Relaxed structures from a DFT study of these cases:
- C on O's site with added H near the interface of amorphous HfO2 on amorphous In3GaZn2O8
- C on O's site near the interface of amorphous HfO2 on amorphous In3GaZn2O8

They can include metastable forms and reference structures, such as a clean host or a free molecule. Learned potentials proposed many of the starting structures, and made any amorphous part.

A periodic cell (CGa10Hf40In30O159Zn20), relaxed in r2SCAN:
260
Lattice="11 0 0 0 11 0 0 0 26.6804" pbc="T T T"
O 4.344 5.73 0.328
In 1.711 9.245 0.274
O 5.046 0.014 0.517
Ga 0.834 4.078 0.748
O 3.462 8.253 0.717
O 10.495 5.383 0.916
In 9.622 1.833 0.96
Zn 5.04 1.883 1.07
O 0.401 7.772 1.128
O 6.99 5.308 1.433
Zn 6.898 7.403 1.438
O 7.41 9.643 1.477
O 8.849 7.338 1.603
In 9.604 9.389 1.804
O 0.566 2.611 1.925
In 4.832 9.499 1.944
O 0.683 10.199 1.915
In 1.853 0.943 1.981
O 1.928 5.045 1.994
In 3.64 6.498 2.1
Zn 7.202 0.43 2.226
In 8.868 5.253 2.341
O 3.536 2.164 2.393
Zn 5.905 4.122 2.446
Ga 0.721 6.452 2.415
O 9.214 0.403 2.484
O 6.39 2.276 2.51
O 9.113 3.188 2.778
O 5.358 7.605 2.761
O 3.097 10.399 2.939
Zn 2.998 3.789 3.304
O 2.107 7.338 3.3
O 4.574 5.011 3.469
O 5.755 10.717 3.5
O 10.499 5.902 3.671
In 1.525 9.241 3.749
Zn 4.224 0.871 3.79
O 10.253 9.086 3.909
Zn 7.704 2.415 3.978
In 10.956 3.394 3.99
O 7.88 5.596 4.244
O 0.624 1.285 4.281
In 9.896 0.121 4.538
In 5.744 6.558 4.655
In 9.218 7.361 4.664
O 1.832 3.909 4.814
O 7.256 8.072 4.83
O 7.958 0.681 4.942
In 6.592 9.921 5.257
O 3.406 1.348 5.414
O 7.042 3.062 5.706
O 9.787 3.678 5.672
O 3.824 6.88 5.728
O 1.81 9.205 5.823
Ga 8.063 4.624 5.863
In 1.458 1.252 6.243
In 2.597 5.231 6.234
O 6.283 5.477 6.344
O 4.69 9.69 6.298
O 9.874 7.933 6.544
O 10.6 0.085 6.561
Ga 3.338 8.426 6.585
Ga 4.171 0.402 6.797
Zn 5.464 3.562 6.853
In 7.561 1.354 7.003
Zn 0.238 9.225 6.983
O 7.444 10.256 7.114
O 5.483 1.531 7.348
O 3.788 4.179 7.523
O 8.758 5.321 7.475
O 0.987 5.544 7.459
In 10.533 4.01 7.691
O 2.667 0.354 7.83
Ga 9.119 7.071 7.937
O 0.77 2.277 7.984
O 8.999 2.328 8.102
Zn 6.411 6.028 8.144
O 2.92 8.079 8.393
In 10.233 0.619 8.646
O 6.325 4.03 8.763
O 7.523 7.559 8.75
O 0.471 9.812 8.875
Zn 1.386 6.688 8.984
In 6.969 9.65 9.015
O 10.384 7.056 9.275
Zn 5.297 1.215 9.351
Zn 2.063 2.062 9.399
O 7.134 0.804 9.466
In 2.559 9.938 9.462
In 4.345 4.423 9.575
O 4.746 10.299 9.62
In 8.027 3.417 9.739
O 9.064 10.012 9.745
O 10.084 4.301 9.817
O 5.336 6.386 9.762
O 3.955 2.407 9.888
O 2.681 5.65 10.191
Ga 10.507 8.803 10.285
O 10.151 1.349 10.646
In 3.749 7.396 10.609
O 2.157 0.521 10.743
O 1.317 7.96 10.694
Ga 9.81 5.95 10.804
In 7.008 7.089 11.064
O 6.57 9.118 11.083
In 8.212 0.392 11.227
O 1.643 3.034 11.196
O 8.024 5.297 11.217
O 9.168 7.693 11.349
Ga 5.058 10.098 11.59
C 8.36 2.519 11.7
In 10.631 3.15 11.726
O 3.448 9.113 11.689
Zn 0.61 0.427 11.845
In 3.548 1.926 11.939
O 4.106 4.077 12.046
In 2.105 4.868 12.098
O 10.846 9.678 12.079
O 5.433 0.866 12.183
O 10.925 5.327 12.187
O 5.288 6.827 12.451
In 1.443 8.375 12.777
Zn 8.239 4.14 12.929
O 8.007 10.52 13.083
O 10.848 1.551 13.207
Ga 5.083 5.139 13.165
In 9.184 8.755 13.168
O 2.293 6.5 13.448
O 2.669 1.016 13.598
O 6.515 4.135 13.706
O 5.205 9.846 13.664
O 1.258 3.914 13.929
O 7.704 7.582 13.982
O 10.764 7.591 13.953
Zn 5.86 8.022 13.957
Hf 6.401 0.393 14.211
O 9.325 4.663 14.419
Hf 0.141 5.676 14.409
Zn 3.415 10.376 14.376
Zn 9.833 0.762 14.738
Hf 1.252 2.053 14.714
O 2.297 8.777 14.728
O 4.41 5.311 14.915
O 5.266 1.955 15.053
O 8.118 0.458 15.386
Hf 3.17 6.963 15.374
O 0.532 10.964 15.386
Zn 8.341 6.707 15.529
O 10.502 2.447 15.716
Hf 5.89 3.915 15.705
O 4.929 7.974 15.671
O 1.585 5.837 15.972
O 2.533 2.458 16.233
O 5.879 10.774 16.159
O 7.564 2.832 16.335
O 10.082 6.006 16.275
O 3.145 10.784 16.314
Hf 9.324 3.916 16.422
O 7.004 5.463 16.361
Hf 1.41 9.751 16.667
Hf 4.393 1.27 16.826
O 7.682 7.965 17.011
Hf 5.844 8.946 17.192
Hf 7.829 0.953 17.313
O 4.791 3.429 17.312
O 2.552 7.849 17.327
O 10.847 8.328 17.384
O 0.143 4.128 17.64
O 9.514 10.706 17.648
Hf 0.679 6.461 17.716
Hf 2.014 3.347 17.929
O 8.648 4.66 18.215
O 5.982 1.293 18.302
O 9.253 2.083 18.285
Hf 7.104 6.033 18.332
Hf 9.066 8.829 18.316
O 5.34 7.397 18.419
O 4.527 9.903 18.53
O 7.257 10.041 18.511
O 1.324 10.685 18.476
O 3.403 1.939 18.669
O 2.22 5.181 18.769
O 0.919 2.135 19.133
Hf 10.507 0.567 19.238
Hf 3.619 8.153 19.346
Hf 5.278 3.026 19.43
O 6.012 4.848 19.364
Hf 10.052 3.683 19.453
O 10.693 5.882 19.528
O 8.369 7.207 19.476
O 1.488 7.716 19.736
O 10.034 9.5 19.99
Hf 5.934 10.711 20.031
Hf 2.534 0.682 20.062
O 6.852 2.45 20.505
O 4.543 1.043 20.716
O 9.85 1.941 20.728
O 8.725 4.517 20.746
Hf 1.538 5.783 20.667
O 3.636 6.61 20.673
O 2.745 9.704 20.719
O 5.129 9.059 20.926
O 0.673 0.186 21.007
O 0.504 3.995 21.05
O 4.313 3.699 21.134
Hf 9.302 6.366 21.142
Hf 0.724 9.084 21.188
O 7.371 10.684 21.38
O 2.325 1.93 21.7
O 0.108 6.989 21.9
Hf 7.498 3.489 22.004
Hf 0.349 2.143 22.082
O 8.034 7.627 22.092
Hf 4.411 5.497 22.21
O 6.422 5.208 22.392
Hf 4.164 2.151 22.642
O 2.274 5.643 22.553
Hf 3.926 9.135 22.577
Hf 8.215 9.541 22.667
O 1.976 8.568 22.817
O 10.229 9.416 22.796
O 4.202 0.035 23.11
O 8.866 5.379 23.096
O 6.197 2.361 23.259
O 8.892 2.619 23.296
O 4.819 7.368 23.281
O 4.042 4.054 23.618
O 0.617 0.67 23.732
O 0.443 3.248 23.819
Hf 7.262 6.595 23.804
Hf 1.353 6.878 23.833
O 7.278 8.655 24.269
O 8.616 10.926 24.268
Hf 9.731 4.202 24.546
O 3.217 1.84 24.557
Hf 7.52 1.712 24.695
Hf 10.511 10.252 24.695
O 6.133 0.189 24.931
O 10.934 5.91 24.913
O 3.752 9.197 24.852
O 5.761 5.789 25
O 2.803 6.303 25.059
O 0.586 8.505 25.242
Hf 4.124 0.117 25.255
Hf 1.179 1.893 25.275
O 8.06 3.509 25.518
O 8.396 6.273 25.506
Hf 3.866 4.306 25.589
Hf 4.487 7.377 25.583
Hf 7.283 9.883 26.076
O 10.84 0.569 26.209
O 10.608 3.12 26.204
O 9.291 9.146 26.225
O 5.307 3.139 26.335
O 2.177 3.506 26.294
Zn 6.769 4.697 26.305
Hf 10.026 7.108 26.36
O 2.376 0.303 26.507
O 6.034 8.29 26.563
O 7.917 0.959 26.664

A periodic cell (CGa10Hf40In30O159Zn20, charge +1, net moment 1 μB), relaxed in r2SCAN:
260
Lattice="11 0 0 0 11 0 0 0 26.6804" pbc="T T T"
In 1.72 9.258 0.247
O 4.352 5.753 0.323
O 5.059 0.018 0.514
Ga 0.841 4.084 0.729
O 3.47 8.276 0.727
In 9.626 1.833 0.93
O 10.51 5.396 0.895
Zn 5.059 1.878 1.088
O 0.403 7.792 1.123
O 7.001 5.308 1.419
Zn 6.905 7.395 1.407
O 7.409 9.664 1.478
O 8.853 7.348 1.593
In 9.618 9.395 1.773
O 0.603 2.612 1.907
O 0.709 10.217 1.896
In 1.899 0.953 1.986
O 1.946 5.066 1.954
In 4.858 9.527 1.964
In 3.646 6.526 2.093
Zn 7.214 0.417 2.288
In 8.885 5.257 2.313
Zn 5.908 4.131 2.443
Ga 0.728 6.455 2.396
O 9.241 0.408 2.456
O 3.585 2.15 2.458
O 6.44 2.29 2.473
O 9.162 3.197 2.732
O 5.379 7.625 2.74
O 3.131 10.417 2.967
Zn 3.024 3.815 3.262
O 2.104 7.331 3.316
O 4.589 5.044 3.459
O 10.503 5.912 3.648
O 5.774 10.719 3.561
In 1.531 9.247 3.693
Zn 4.227 0.857 3.901
Zn 7.755 2.467 3.915
O 10.27 9.095 3.881
In 0.013 3.369 3.953
O 7.888 5.633 4.21
O 0.73 1.258 4.26
In 9.957 0.14 4.477
In 5.752 6.621 4.623
In 9.22 7.382 4.605
O 1.847 3.99 4.749
O 8.006 0.702 4.878
O 7.279 8.119 4.857
In 6.629 9.954 5.335
O 3.569 1.305 5.607
O 7.012 3.123 5.618
O 9.763 3.638 5.59
O 3.829 7.001 5.674
Ga 8.052 4.669 5.822
O 1.827 9.413 5.772
In 2.597 5.341 6.136
In 1.583 0.984 6.217
O 6.306 5.561 6.311
O 10.606 0.036 6.504
O 9.895 7.841 6.515
Ga 3.331 8.544 6.547
O 4.787 9.719 6.454
In 7.661 1.458 6.835
Zn 5.457 3.61 6.826
Zn 0.223 9.162 6.937
Ga 4.346 0.429 7.08
O 7.506 10.39 7.209
O 3.778 4.282 7.431
O 1.002 5.558 7.416
O 5.659 1.631 7.497
In 10.659 3.942 7.527
O 8.793 5.203 7.482
O 0.863 2.203 7.869
Ga 9.157 6.964 7.91
O 2.749 0.233 7.959
O 9.05 2.316 8.062
Zn 6.216 6.159 8.096
O 2.764 8.108 8.256
In 10.285 0.623 8.567
O 6.243 4.186 8.684
O 7.554 7.488 8.711
O 0.351 9.768 8.835
Zn 1.433 6.718 8.955
In 7.02 9.549 9.049
Zn 2.199 1.879 9.258
O 10.403 7.076 9.272
Zn 5.665 1.547 9.537
In 8.066 3.71 9.464
In 4.226 4.49 9.492
In 2.447 9.746 9.562
O 5.259 10.63 9.581
O 10.134 4.366 9.668
O 3.995 2.466 9.835
O 5.255 6.412 9.813
O 8.92 10.175 9.803
O 7.342 1.968 10.317
O 2.615 5.708 10.255
Ga 10.412 8.871 10.284
O 10.504 1.229 10.535
O 2.28 0.475 10.698
O 1.233 8.131 10.738
Ga 9.865 6.001 10.8
In 7.011 6.927 11.037
In 3.799 7.207 11.133
O 6.503 8.909 11.07
O 1.68 3.008 11.179
O 8.126 5.135 11.197
In 10.649 3.198 11.336
O 9.117 7.695 11.319
In 8.511 0.626 11.369
O 3.569 9.194 11.408
Ga 5.179 10.147 11.482
Zn 0.772 0.423 11.9
In 3.517 1.914 11.876
O 4.054 4.043 12.102
O 10.713 9.777 12.128
In 2.067 4.811 12.165
O 10.979 5.442 12.166
O 5.332 0.878 12.261
O 5.397 6.701 12.531
C 9.356 2.121 12.784
In 1.244 8.344 12.818
Zn 8.267 3.852 12.993
O 7.768 10.476 12.972
In 9.043 8.799 13.133
Ga 5.094 5.015 13.221
O 2.593 6.637 13.187
O 2.318 0.946 13.427
O 10.412 1.475 13.381
O 6.519 4.023 13.747
O 5.082 9.822 13.66
O 1.118 3.893 13.942
O 10.634 7.561 13.941
O 7.67 7.583 14.015
Zn 5.846 8.054 13.954
Hf 6.303 0.357 14.192
Zn 3.275 10.396 14.287
Hf 10.961 5.632 14.405
O 9.216 4.639 14.498
O 2.226 8.747 14.67
Hf 1.122 2.048 14.759
O 4.359 5.256 14.935
O 5.153 1.923 15.066
Zn 9.823 0.5 15.223
Hf 3.16 6.964 15.306
O 8.016 0.359 15.402
O 0.576 10.914 15.397
Zn 8.264 6.677 15.55
Hf 5.827 3.866 15.736
O 4.902 7.942 15.667
O 10.428 2.368 15.802
O 1.497 5.906 15.825
O 2.438 2.425 16.195
O 3.111 10.749 16.247
O 5.811 10.759 16.185
O 10.005 5.988 16.311
O 7.486 2.773 16.364
O 6.953 5.416 16.389
Hf 9.24 3.875 16.478
Hf 1.435 9.68 16.722
Hf 4.344 1.21 16.841
O 7.638 7.949 17.017
Hf 5.804 8.928 17.188
Hf 7.744 0.917 17.336
O 4.694 3.392 17.327
O 2.521 7.835 17.27
O 10.822 8.305 17.385
O 0.123 4.119 17.612
O 9.489 10.695 17.602
Hf 0.643 6.421 17.671
Hf 1.998 3.322 17.922
O 8.608 4.636 18.241
O 5.927 1.266 18.327
O 9.197 2.061 18.291
Hf 7.059 6.025 18.347
Hf 9.039 8.807 18.31
O 5.314 7.389 18.429
O 4.48 9.897 18.515
O 7.229 10.029 18.513
O 1.304 10.659 18.481
O 3.347 1.89 18.66
O 2.191 5.176 18.716
O 0.874 2.125 19.111
Hf 10.47 0.559 19.234
Hf 5.233 3.007 19.444
O 5.966 4.828 19.355
Hf 3.613 8.145 19.383
Hf 10.041 3.669 19.458
O 10.679 5.875 19.506
O 8.349 7.195 19.469
O 1.493 7.717 19.728
O 10.004 9.501 19.971
Hf 5.893 10.694 20.035
Hf 2.501 0.668 20.083
O 6.823 2.451 20.498
Hf 1.526 5.777 20.646
O 4.514 1.038 20.716
O 9.826 1.933 20.721
O 3.622 6.57 20.657
O 2.719 9.705 20.735
O 8.722 4.505 20.751
O 5.08 9.029 20.905
O 0.636 0.179 21
O 0.496 3.984 21.031
O 4.277 3.69 21.137
Hf 9.291 6.359 21.138
Hf 0.701 9.074 21.184
O 7.325 10.668 21.379
O 2.298 1.92 21.707
O 0.1 6.984 21.874
Hf 7.479 3.485 21.997
Hf 0.321 2.135 22.088
O 8.021 7.622 22.08
Hf 4.397 5.492 22.22
O 6.41 5.208 22.383
O 2.255 5.635 22.54
Hf 4.148 2.147 22.647
Hf 3.899 9.136 22.592
Hf 8.201 9.535 22.658
O 1.955 8.566 22.817
O 10.218 9.404 22.781
O 4.202 0.031 23.108
O 8.861 5.385 23.09
O 6.185 2.359 23.252
O 8.894 2.619 23.275
O 4.793 7.372 23.276
O 4.033 4.051 23.624
O 0.61 0.668 23.72
O 0.439 3.248 23.812
Hf 7.262 6.596 23.803
Hf 1.351 6.868 23.827
O 8.617 10.926 24.243
O 7.274 8.655 24.26
O 3.21 1.829 24.547
Hf 9.728 4.203 24.535
Hf 7.525 1.707 24.677
Hf 10.505 10.249 24.679
O 6.133 0.19 24.92
O 10.93 5.908 24.9
O 3.73 9.203 24.858
O 5.756 5.793 24.991
O 2.801 6.307 25.056
O 0.578 8.501 25.233
Hf 4.128 0.122 25.258
Hf 1.181 1.89 25.267
O 8.053 3.51 25.496
O 8.397 6.28 25.501
Hf 3.866 4.321 25.594
Hf 4.488 7.387 25.586
Hf 7.282 9.897 26.076
O 10.846 0.561 26.193
O 10.609 3.123 26.194
O 9.288 9.154 26.215
O 2.18 3.503 26.278
Zn 6.763 4.688 26.297
Hf 10.032 7.113 26.346
O 5.291 3.15 26.355
O 2.389 0.321 26.512
O 7.933 0.959 26.63
O 6.04 8.297 26.55

A periodic cell (CGa10Hf40In30O159Zn20, charge +2, net moment 2 μB), relaxed in r2SCAN:
260
Lattice="11 0 0 0 11 0 0 0 26.6804" pbc="T T T"
In 1.718 9.256 0.245
O 4.349 5.751 0.326
O 5.061 0.015 0.515
Ga 0.838 4.081 0.73
O 3.465 8.273 0.732
In 9.625 1.828 0.927
O 10.508 5.392 0.895
Zn 5.055 1.878 1.083
O 0.403 7.787 1.125
O 6.995 5.306 1.42
Zn 6.904 7.394 1.41
O 7.411 9.655 1.477
O 8.852 7.342 1.599
In 9.618 9.388 1.772
O 0.599 2.608 1.906
O 0.709 10.213 1.896
In 1.898 0.949 1.983
O 1.943 5.06 1.958
In 4.857 9.522 1.962
In 3.644 6.522 2.097
Zn 7.213 0.419 2.263
In 8.881 5.247 2.308
Zn 5.902 4.128 2.438
Ga 0.725 6.448 2.396
O 9.24 0.402 2.451
O 3.582 2.15 2.451
O 6.429 2.285 2.478
O 9.157 3.189 2.733
O 5.378 7.621 2.745
O 3.134 10.416 2.968
Zn 3.019 3.811 3.258
O 2.1 7.319 3.325
O 4.586 5.038 3.464
O 10.503 5.893 3.649
O 5.782 10.715 3.553
In 1.536 9.24 3.684
Zn 4.242 0.864 3.881
Zn 7.749 2.456 3.911
In 0.01 3.366 3.943
O 10.275 9.085 3.884
O 7.887 5.618 4.212
O 0.738 1.25 4.252
In 9.965 0.134 4.462
In 5.757 6.607 4.619
In 9.227 7.37 4.599
O 1.846 3.968 4.755
O 8.015 0.693 4.874
O 7.287 8.1 4.867
In 6.641 9.942 5.314
O 3.595 1.306 5.599
O 7.012 3.109 5.625
O 9.758 3.61 5.588
O 3.835 6.984 5.677
Ga 8.047 4.657 5.82
O 1.841 9.415 5.769
In 2.607 5.322 6.127
In 1.606 0.957 6.189
O 6.306 5.551 6.316
O 4.804 9.7 6.45
O 10.621 0.022 6.493
O 9.904 7.819 6.518
Ga 3.34 8.533 6.536
In 7.681 1.442 6.824
Zn 5.457 3.598 6.83
Zn 0.23 9.146 6.92
Ga 4.379 0.418 7.053
O 7.512 10.374 7.196
O 3.776 4.265 7.441
O 1.008 5.528 7.412
O 5.682 1.62 7.511
In 10.667 3.916 7.499
O 8.795 5.178 7.486
O 2.783 0.216 7.939
O 0.877 2.176 7.873
Ga 9.168 6.94 7.91
O 9.056 2.286 8.084
Zn 6.201 6.162 8.092
O 2.772 8.086 8.248
In 10.329 0.61 8.547
O 6.234 4.191 8.695
O 7.567 7.463 8.729
O 0.383 9.757 8.829
Zn 1.448 6.691 8.937
In 7.036 9.531 9.031
Zn 2.288 1.844 9.185
O 10.42 7.055 9.274
In 8.06 3.716 9.439
Zn 5.699 1.541 9.541
In 4.223 4.492 9.501
In 2.483 9.726 9.545
O 5.301 10.624 9.595
O 10.114 4.359 9.652
O 4.029 2.462 9.835
O 5.249 6.429 9.818
O 8.954 10.16 9.759
O 2.602 5.692 10.269
Ga 10.439 8.853 10.267
O 7.353 2.004 10.38
O 10.5 1.212 10.559
O 2.312 0.47 10.656
Ga 9.863 6 10.806
O 1.246 8.13 10.752
In 7.007 6.936 11.028
In 3.778 7.194 11.15
O 6.584 8.941 11.105
O 1.723 2.993 11.196
In 10.718 3.182 11.237
O 8.125 5.131 11.216
In 8.544 0.604 11.295
O 9.137 7.694 11.317
O 3.604 9.191 11.399
Ga 5.214 10.145 11.49
Zn 0.838 0.387 11.875
In 3.536 1.908 11.867
O 4.066 4.048 12.095
O 10.935 5.305 12.148
O 10.715 9.799 12.121
In 2.078 4.792 12.199
O 5.337 0.883 12.268
O 5.406 6.712 12.537
C 9.354 2.241 12.812
In 1.243 8.355 12.825
Zn 8.21 3.949 12.981
O 7.837 10.604 12.959
In 9.04 8.837 13.113
Ga 5.081 5.029 13.229
O 2.582 6.63 13.178
O 10.348 1.604 13.335
O 2.279 0.928 13.393
O 5.115 9.837 13.665
O 6.491 4.027 13.768
O 10.627 7.524 13.881
O 1.121 3.879 13.969
O 7.683 7.646 14.035
Zn 5.844 8.056 13.968
Hf 6.304 0.394 14.211
Zn 3.288 10.394 14.274
Hf 10.957 5.62 14.417
O 9.208 4.632 14.498
O 2.237 8.747 14.653
Hf 1.106 2.021 14.774
O 4.339 5.268 14.937
O 5.138 1.934 15.071
Hf 3.153 6.972 15.315
O 8.012 0.404 15.411
O 0.593 10.89 15.36
Zn 9.841 0.409 15.535
Zn 8.262 6.702 15.56
O 4.895 7.955 15.672
O 10.418 2.34 15.813
Hf 5.801 3.889 15.759
O 1.489 5.915 15.826
O 2.417 2.401 16.194
O 3.114 10.744 16.228
O 5.81 10.781 16.196
O 9.998 5.992 16.299
O 7.455 2.796 16.386
O 6.932 5.444 16.384
Hf 9.23 3.873 16.482
Hf 1.454 9.67 16.74
Hf 4.322 1.215 16.849
O 7.63 7.97 17.02
Hf 5.795 8.943 17.195
O 4.641 3.407 17.326
O 2.514 7.848 17.259
Hf 7.697 0.945 17.355
O 10.812 8.314 17.38
O 0.116 4.123 17.597
O 9.489 10.715 17.565
Hf 0.634 6.426 17.678
Hf 1.996 3.33 17.919
O 8.605 4.653 18.227
O 5.895 1.284 18.333
O 9.176 2.069 18.29
Hf 7.054 6.04 18.348
Hf 9.031 8.817 18.314
O 5.315 7.406 18.437
O 4.473 9.911 18.515
O 7.23 10.057 18.52
O 1.296 10.673 18.47
O 3.329 1.891 18.663
O 2.179 5.184 18.712
O 0.86 2.14 19.106
Hf 10.461 0.577 19.242
O 5.956 4.835 19.334
Hf 3.619 8.156 19.411
Hf 5.213 3.023 19.456
Hf 10.037 3.683 19.459
O 10.673 5.88 19.501
O 8.353 7.21 19.465
O 1.492 7.726 19.724
O 9.998 9.531 19.957
Hf 5.879 10.706 20.049
Hf 2.49 0.68 20.097
O 6.807 2.459 20.497
O 4.5 1.046 20.724
O 9.815 1.946 20.718
O 8.702 4.514 20.736
Hf 1.521 5.784 20.651
O 3.618 6.57 20.661
O 2.707 9.716 20.74
O 5.064 9.034 20.906
O 0.624 0.19 20.997
O 0.482 3.995 21.032
O 4.264 3.701 21.141
Hf 9.284 6.361 21.146
Hf 0.693 9.081 21.189
O 7.309 10.672 21.39
O 2.285 1.931 21.714
O 0.095 6.992 21.867
Hf 7.476 3.487 21.999
Hf 0.306 2.144 22.099
O 8.013 7.623 22.079
Hf 4.39 5.5 22.236
O 6.404 5.208 22.383
O 2.246 5.64 22.542
Hf 3.887 9.141 22.608
Hf 4.14 2.154 22.656
Hf 8.191 9.536 22.666
O 1.944 8.572 22.818
O 10.209 9.408 22.775
O 4.195 0.036 23.112
O 8.858 5.381 23.083
O 6.18 2.362 23.251
O 8.895 2.618 23.273
O 4.785 7.377 23.278
O 4.026 4.053 23.629
O 0.601 0.672 23.718
O 0.437 3.254 23.816
Hf 7.259 6.593 23.805
Hf 1.346 6.871 23.836
O 8.612 10.924 24.247
O 7.269 8.65 24.264
Hf 9.722 4.205 24.54
O 3.206 1.831 24.552
Hf 7.519 1.706 24.678
Hf 10.501 10.248 24.68
O 6.129 0.188 24.919
O 10.925 5.909 24.9
O 3.723 9.205 24.861
O 5.751 5.795 24.99
O 2.796 6.308 25.059
O 0.575 8.501 25.233
Hf 4.125 0.124 25.263
Hf 1.177 1.889 25.269
O 8.047 3.508 25.494
O 8.397 6.269 25.499
Hf 3.86 4.32 25.601
Hf 4.484 7.386 25.592
Hf 7.278 9.894 26.077
O 10.844 0.557 26.193
O 10.604 3.12 26.194
O 9.284 9.148 26.214
O 2.175 3.5 26.281
Zn 6.758 4.688 26.296
Hf 10.029 7.111 26.349
O 5.289 3.148 26.353
O 2.386 0.32 26.514
O 7.925 0.958 26.635
O 6.035 8.296 26.555
